Simulation summary

- Th₂Co₁₇ (R3̄m, no. 166), +3% strain applied along the [112̄0] axis: PBEsol a 8.240 Å, c lattice constant 11.89 Å, density 10.24 g/cm3, average nearest-neighbor distance 2.404 Å, minimum first-shell coordination distance d_min of Co 2.323 Å, longest Co bond length in the first coordination shell 2.930 Å
- TaNiSi₂ (I4/mmm, no. 139): PBEsol a 3.634 Å, c lattice constant 8.037 Å, density 9.257 g/cm3, average nearest-neighbor distance 2.569 Å, minimum first-shell coordination distance d_min of Si 2.569 Å, longest Si bond length in the first coordination shell 2.709 Å